With r2SCAN meta-GGA, we obtain for the (001) surface of Rh2B (Pnma) (ending in Rh over RhB) a surface energy of 2.14 J/m².
Calculations on the (20-1) surface of Ba3Ga4Si2 (C2/m) (ending in Ga over Ba) with r2SCAN meta-GGA yield a surface energy of 0.86 J/m².
Calculations on the (103) facet of Au₂Ge₂Th (I4/mmm) (Au-terminated, with Ge beneath) with r2SCAN meta-GGA yield a surface energy of 0.49 J/m².
With r2SCAN meta-GGA, we obtain for the (011) facet of AsLaO (P2₁/m) (As-terminated, with O beneath) a surface energy of 0.51 J/m².
With r2SCAN+U, we obtain for the (001) facet of LaNaNiO₆W (P2₁/m) (terminated by a half-occupied layer of Na₂O₂, with WO₂ beneath) a surface energy of 0.75 J/m².
With r2SCAN meta-GGA, we obtain for the (10-3) surface of Ca2B2O5 (P21/c) (ending in O (out of CaBO4) over CaBO3 (out of CaBO4) and CaBO) a surface energy of 0.62 J/m².
With r2SCAN+U, we obtain for the (10-1) surface of FeSn(PO4)2 (P21/m) (ending in 2 O over SnO) a surface energy of 0.69 J/m².
With r2SCAN meta-GGA, we obtain for the (101) facet of O₃Sr₂Zn (Pnma) (Zn-terminated, with O beneath) a surface energy of 1.09 J/m².
With r2SCAN+rVV10, we obtain for the (101) facet of BiCLa₃ (Pnma) (La-terminated, with Bi beneath) a surface energy of 0.93 J/m².
With r2SCAN meta-GGA, we obtain for the (110) facet of GeIn₄S₄ (Pa3̄) (terminated by a half-occupied layer of In₂Ge₂S₂, with In beneath) a surface energy of 0.66 J/m².
With r2SCAN+U, we obtain for the (010) facet of FeO₆Sr₂U (P2₁/c) (O-terminated, with O beneath) a surface energy of 0.90 J/m².
With r2SCAN meta-GGA, we obtain for the (001) facet of AuMg₂Sr (Cmcm) (Mg-terminated, with SrAu beneath) a surface energy of 0.76 J/m².
Calculations on the (100) facet of C₂ReU (Pnma) (URe-terminated, with C beneath) with r2SCAN meta-GGA yield a surface energy of 2.94 J/m².
With r2SCAN meta-GGA, we obtain for the (001) facet of NbO₂ (C2/m) (O-terminated, with Nb beneath) a surface energy of 0.85 J/m².
Calculations on the (001) facet of Ba₂IrO₆Sr (C2/m) (terminated by a half-occupied layer of Sr, with O beneath) with r2SCAN meta-GGA yield a surface energy of 1.04 J/m².
Calculations on the (010) surface of FeNbO4 (C2/m) (ending in FeNbO4 over FeNbO4) with r2SCAN+U yield a surface energy of 0.92 J/m².
With r2SCAN meta-GGA, we obtain for the (101) facet of T-NbO₄Y (YO-terminated, with O, O, Nb, O, O, Nb, O, O, YO and O beneath) a surface energy of 1.24 J/m².
With r2SCAN meta-GGA, we obtain for the (110) surface of Nd2Ni2In (P4/mbm) (ending in half a plane of In over Nd) a surface energy of 1.26 J/m².
With r2SCAN meta-GGA, we obtain for the (010) surface of Na2S2O6·2H2O (Pnma) (ending in H over H (out of NaH), O, Na (out of NaH) and 2 O) a surface energy of 0.36 J/m².
Calculations on the (010) facet of CrOS₆Y₄ (Pmn2₁) (terminated by 2 S, with Y and YO beneath) with r2SCAN meta-GGA yield a surface energy of 0.79 J/m².
Calculations on the (110) facet of xenotime O₄PY (terminated by 2 O, with YP beneath) with r2SCAN meta-GGA yield a surface energy of 1.06 J/m².
Calculations on the (111) facet of CCo₃Sc (Pm3̄m) (terminated by a half-occupied layer of C, with ScCo₃ beneath) with r2SCAN meta-GGA yield a surface energy of 2.31 J/m².
With r2SCAN+U, we obtain for the (001) facet of InO₄W (P2₁/c) (O-terminated, with O and InW beneath) a surface energy of 1.25 J/m².
With r2SCAN meta-GGA, we obtain for the (201̄) facet of yttrium aluminium monoclinic (Al₂O₉Y₄) (terminated by a half-occupied layer of AlO₂, with a half-occupied layer of Y₄O₅, a half-occupied layer of AlO₂ and AlO₂ beneath) a surface energy of 1.35 J/m².